Computed values

At the HSE06 hybrid DFT level, a sheet of CdCl$_2$ (+3% uniaxial strain in its plane, at right angles to a shortest lattice vector) shows an electron affinity (EA) of 3.6 eV.